DFT results

With DFT (PBEsol), we obtain for Ti2Ta3Nb3C4 (space group P3m1) ([0001] axis strained uniaxially by -1.5%) an atomic volume of 13.3 Å³/atom.
Calculations on CSi2O6 (space group C2) with DFT-LDA yield a calculated E_g^dir of 6.248 eV.
With SCAN, we obtain for 6H-SiC (space group P6_3mc) (initially P63mc) (remark: doubtful: it includes the strain energy of another functional's geometry) a formation energy from the elements of -0.34 eV per atom. In the lab, it shows a formation enthalpy of -65.2 kJ/mol (6H, 298 K).
Calculations on B1 BaSe (at 0.5 GPa) with GW (G0W0@LDA) yield a calculated VBM–CBM gap of 2.93 eV. Measurements on BaSe (NaCl structure, Fm-3m) at ambient pressure find a band gap of 3.42 eV (2 K, indirect, X-Gamma).
With DFT (PBE), we obtain for RuH3 (space group R-3c) a net magnetic moment μ of 0.08 μB/atom.
With DFT (r2SCAN), we obtain for ZrWN2 (space group P-6m2) (at 4 GPa) an electronic density of states near the Fermi level (within about 0.2 eV) of 0.160 states/eV per atom and a Fermi velocity averaged over the Fermi surface of 2.828 10⁵ m/s.
Calculations on YbScSi2 (space group Amm2) (+1.5% biaxial strain in the (100) plane) with DFT (PBE) yield an atomic volume of 21.0 Å³/atom.
With DFT (PBE), we obtain for Sr2HfNbO6 (space group P4/mmm) a formation energy from the elements of -3.09 eV per atom.